Simulation summary

crystal & symmetry & theory & screening parameter [Å⁻¹] \\
\hline
O$_{4}$TiZr & No. 18 & a fit to the RPA's screening (on r2SCAN's bands) & 1.44 \\
HgO$_{4}$Y$_{2}$ & No. 12 & a fit to the RPA's screening (on r2SCAN's bands) & 1.39 \\
Al$_{3}$GaN$_{4}$ & No. 8 & a fit to the RPA's screening (on r2SCAN's bands) & 1.40 \\
As$_{2}$Mg$_{2}$Zn & No. 156 & a fit to the RPA's screening (on r2SCAN's bands) & 1.20 \\